Computed values

Formula, Symmetry, System, Functional, Remark, Result
orthorhombic TiSi2 (titanium disilicide), "Fddd, No. 70", "Re_Si, a < b < c axis setting", LAK + defect scattering theory, not checked against measurements, orientationally averaged specific residual resistivity (dilute limit) 26.5 μΩ cm per at.%
cubic CoSi2 (cobalt disilicide), "Fm-3m, No. 225", Mn_Si, PBEsol + defect scattering theory, not checked against measurements; it's magnetic in only some functionals, "residual resistivity increase per at.% of defects, dilute limit 20.0 μΩ cm per at.%"